| Compound | System | Functional | Remark | Result |
|---|---|---|---|---|
| asymmetric 64° grain boundary (-2 1 -15)/(6 -3 5) in D022 Al3Ti | - | DFT (r2SCAN) | not checked against measurements | grain boundary energy 1.24 J/m² |
| gaseous GeBrI3 | name: bromotriiodogermane | ωB97M-V without VV10//ωB97X-D3(BJ) | - | dipole moment 0.54 D |
| Σ7 (41-50) twin boundary in WC-type MoP | - | DFT (r2SCAN) | - | shortest molybdenum-molybdenum distance 2.93 Å; min. Mo-P interatomic distance, d_min 2.34 Å; shortest phosphorus-phosphorus distance 2.81 Å |
| anatase cell of 8 TiO2 units with 1 Zn and 1 W occupying Ti positions | energetically preferred among sampled configurations, mechanically free | DFT-PBEsol | the same calculation in r2SCAN+rVV10 missed its lab check; these methods wrongly put other TiO2 phases below rutile | total energy with respect to the rutile phase -55.1 meV per formula unit |
| CH3-functionalized a-SiO2 with 4.1 Si-CH3 sites per nm² | F atom (bonded to Si of the surface) of reacted atomic F (bonded to the surface, from which CH3 came loose), at a coverage of 0.69/nm² | PBEsol ΔSCF on r2SCAN+rVV10 geometries | its lab check passed, but had no case like this; one small patch, and a learned potential made the glass; other products may be lower | F 1s XPS peak position on a binding-energy scale zeroed at the adsorbate-free surface's vacuum level and calibrated with one measured line 691.82 eV |
| one tungsten atom incorporated on the silicon sublattice of ScSi at 2.1 Å below the scandium-terminated (010) face | axes c < a < b, W relaxes off the site | r2SCAN+rVV10 on rescaled rev-vdW-DF2 geometries | the same calculation in rev-vdW-DF2 missed its lab check on pure metals; a host atom moved far off its site; reference state: run without spin, though it may be magnetic | energy change on moving the impurity to this site from an equivalent site 5.4 Å below the surface -0.58 eV |
| ionization equilibrium [Ir(OH)2(H2O)4]⁺ ⇌ H⁺ + [Ir(OH)3(H2O)3] in aqueous media | - | PBE0-D3(BJ)/SMD//B3LYP-D4 with 12 explicit outer waters | the same calculation in ωB97M-V/SMD missed its lab check; the method's mean absolute error on like measurements is 2.2 log units | dissociation constant (pKa, 25 °C) 4.5 |
| the gas-phase dissociative ionization e⁻ + SiF3(OSiMe3) → SiF3 + OSiMe3⁺ (rearranged) + 2 e⁻ | - | r2SCAN-D4//ωB97X-D3(BJ) | not checked against measurements | thermochemical threshold E_th(0 K) 12.10 eV |
| the gas-phase dissociative electron attachment e⁻ + Zr(MeCp)Me(OMe) → Zr(MeCp)(OMe) + CH3⁻ | - | r2SCAN-D4//ωB97X-D3(BJ) | not checked against measurements | thermochemical threshold E_th(0 K) 2.91 eV |
| amorphous-phase In2O3 | In atom (bonded to 5 O; 2.73 Å from the defect) at interstitial H (charge +1; as a hydroxyl; nearest metals In at 2.5 Å, In at 2.6 Å, In at 2.7 Å, In at 2.7 Å and In at 2.7 Å) | HSE06 on r2SCAN geometries | such values missed their lab check, which had only other elements; a learned potential made the glass | ¹¹⁵In nuclear quadrupole coupling constant (C_Q) 184 MHz |
| AlN | Zn_Al, defect charge of -1 | DFT (r2SCAN) | - | on-site force constant of Zn along the softest direction 11.3 eV/Å²; Zn self-force constant in the principal direction of intermediate stiffness 12.2 eV/Å²; Zn self-force constant along the stiffest principal axis 12.2 eV/Å² |
| gas-phase reaction SeH(OtBu) → Se + tBuOH | - | CCSD(T)//PBE0-D3(BJ) | not checked against measurements; the products need a change of spin | ΔH‡ (298 K), one step 159.7 kJ/mol |
| freestanding Hf0.5Zr0.5O2 membrane with (111) faces and 5 cation layers, derived from the monoclinic P21/c polymorph | interleaved Hf and Zr planes, each face modified by 1 replacement(s) of one O with 2 Cl per 49 Å² cell | r2SCAN on r2SCAN+rVV10 geometries | not checked against measurements | E_surf (mean of both faces, relative to the crystal and free HCl and H2O at 0 K) 0.9 J/m²; relative energy (references: monoclinic P21/c bulk, free HCl and free H2O, 0 K) 278.6 meV per cation; total-energy change per oxygen atom of the bare film replaced by 2 Cl, with uptake of HCl and release of H2O (exothermic if negative) -1.527 eV; absolute difference in E_vac between the top and bottom surfaces 0.01 eV |
| MIM capacitor with TiN(001) electrodes, amorphous HfO2 and amorphous SiO2 dielectrics and 1.7 added O per nm² | Hf atom (bonded to 5 O at 2.00 to 2.28 Å and 1 N at 2.12 Å; bonded to the added N; 2.9 Å into the amorphous HfO2 from the electrode's outer plane) at interstitial N (2.1 Å into the amorphous HfO2 from the electrode's outer plane) in a stack | r2SCAN ΔSCF | atoms' shifts narrowly missed their lab check; one small model of the interface; includes a wider rearrangement of the stack; the oxide's binding energies are probably too high | Hf 4f XPS binding energy difference (solid vs. Fermi level minus gas-phase HfF4 vs. vacuum level) -8.61 eV |
| clean (0001) surface of ruthenium | reaction CoCp(CO)2 → C7H4CoO2* + H* (by C-H scission; CoCp(CO)2 = dicarbonyl(cyclopentadienyl)cobalt) at a full inhibitor layer of bis(dimethylamino)dimethylsilane (bound by SiMe2(NMe2)2 → SiC6H17N2* + ½ H2; 1.9 per nm²), cell footprint 1.57 nm² | r2SCAN+rVV10 | an unconfirmed saddle; the inhibitors move aside, over an unknown barrier | Bader charge of the reacting Ru atom at the transition state 0.08 e; Bader charge of the reacting C atom at the transition state -0.29 e; Bader charge of the reacting H atom at the transition state -0.04 e |
| the reaction Al(Me-amd)(C2H5)* → Al(C2H5)* + Me-amd* on Al-terminated RuAl(100) | Me-amd: N,N'-dimethylacetamidinate | harmonic transition-state theory on optB88-vdW//rev-vdW-DF2 | the same calculation in rev-vdW-DF2 missed its lab check on barriers | lg(k_fwd/s⁻¹) at 200 °C 5.7; lg(k_fwd/s⁻¹) at 300 °C 7.3; lg(k_fwd/s⁻¹) at 400 °C 8.3; log10 k_b (s⁻¹ per site, unit coverages) at 300 °C 10.2 |
| S on the Al site at the Σ11 (113)[1-10] symmetric tilt grain boundary in L1_2 Al3Sc | 1 solute atom per 1.11 nm² | DFT-PBEsol | not checked against measurements | Rice-Wang strengthening energy per solute atom (positive = strengthening, negative = embrittling), solute left at its as-cleaved site -0.99 eV |
| amorphous indium gallium zinc oxide with an atomic ratio of In:Ga:Zn = 1:3:2 | metal with a share of the trapped electrons at an O vacancy holding one H (charge -1; with two electrons trapped on metals) | HSE06 on r2SCAN geometries | such values missed their lab check; a learned potential made the glass; some sites may ionize in a larger cell; some sites aren't minima in HSE06; some sites include a lasting rearrangement of the glass; most sites are probably less stable than at charge +1 | ⁷¹Ga nuclear quadrupole coupling constant C_Q (mean absolute value, 14 sites with Ga in that position) 23.2 MHz; ⁷¹Ga nuclear quadrupole coupling constant C_Q (smallest absolute value, 14 sites with Ga in that position) 13.3 MHz; maximum magnitude of C_Q(⁷¹Ga) over 14 such Ga sites 32.4 MHz; SD (1σ) of absolute ⁷¹Ga C_Q values (14 Ga sites) 6.6 MHz |
| Σ11 (113)[1-10] symmetric tilt grain boundary in diamond-cubic C | - | DFT-PBEsol | not checked against measurements | grain boundary energy 2.318 J/m² |
| β-Si3N4(0001) with 6.0 NH2 and 6.0 NH per nm² | C atom (in C4H12NSi; bonded to 3 H and Si; one of 2 alike) of the adsorbed product of the step N-H* + SiMe2(NMe2)2 → N-SiMe2(NMe2)* + HNMe2, coverage 0.67 per nm² | r2SCAN+rVV10 | the product may have lower forms | C-H bond distance 1.09 Å; C-Si bond distance 1.87 Å; height above the topmost non-hydrogen atom of the adsorbate-free surface 2.1 Å |
| amorphous ternary oxide containing indium and zinc in a mole ratio of 1 to 5 | Zn atom (bonded to 4 O; 3.80 Å from the defect) at an O vacancy holding one H (charge +1; as H on metal; the missing O was bonded to 4 Zn; nearest metals Zn at 2.0 Å, Zn at 2.1 Å, Zn at 2.2 Å, Zn at 2.6 Å and Zn at 3.6 Å) | LAK on r2SCAN geometries | such values missed their lab check; a learned potential made the glass; includes a lasting rearrangement of the glass | ⁶⁷Zn quadrupolar coupling constant C_Q 15.8 MHz |
| Hf at the Cu Σ3 (111)[1-10] symmetric tilt GB (fcc) | 1 solute atom per 0.66 nm² | DFT (r2SCAN) | this method missed its lab check | segregation energy at the most stable site, relative to a substitutional site in bulk Cu (negative = favorable segregation) 0.05 eV |
| gaseous InH(NEt2) | name: (diethylamido)hydridoindium | binary-encounter-Bethe (BEB) theory on Hartree-Fock orbitals with an ωB97M-V threshold | not checked against measurements | electron-impact TICS at 50 eV 16.5 Å²; electron-impact TICS at 70 eV 17.5 Å²; electron-impact TICS at 100 eV 17.1 Å²; electron-impact TICS at 200 eV 13.7 Å²; electron-impact TICS at 500 eV 8.18 Å²; electron-impact TICS at 1000 eV 5.01 Å² |
| OH⁻ + AsO2 fragmentation channel in DEA to gaseous AsO2(OH) | - | PBE0-D3(BJ)//ωB97X-D3(BJ) | not checked against measurements | thermochemical threshold E_th(0 K) 1.48 eV |